compound  case  method  remark  result
a-Ga-Zn-O (cation ratio Ga:Zn = 1:5)  Zn atom (with a share of the trapped electrons; neighbours O at 1.79, 1.83 and 2.50 Å; nearest metal Zn at 2.81 Å; 2.21 Å from the defect) at an O vacancy (charge 0; the missing O was bonded to 1 Ga and 2 Zn; nearest metals Ga at 1.5 Å, Zn at 1.5 Å, Zn at 2.2 Å, Zn at 3.2 Å and Zn at 3.6 Å)  HSE06 ΔSCF on r2SCAN geometries  not checked against measurements; a learned potential made the glass  Zn 2p binding energy relative to the average for zinc in the defect-free film 0.64 eV
zinc(II) oxide (ZnO)  complex formed by a S dopant on an O site and an Ag dopant on a Zn site, charge 0, spin 1/2, about C3v symmetry, nucleus: O with 3 Zn at 1.93 to 1.95 Å and 1 Ag at 2.19 Å, 2.19 Å from the atom with the most spin, mean of 3 alike  HSE06 hybrid DFT  -  ¹⁷O isotropic hyperfine coupling constant -17.0 MHz; axial component of the ¹⁷O hyperfine tensor, (A∥ − A_iso)/2 -12.5 MHz; ¹⁷O NQCC 0.80 MHz; asymmetry of the EFG tensor 0.65; net spin within the atom's Voronoi cell 0.071 electrons; spin-up minus spin-down s occupation in the atom's PAW sphere 0.003 electrons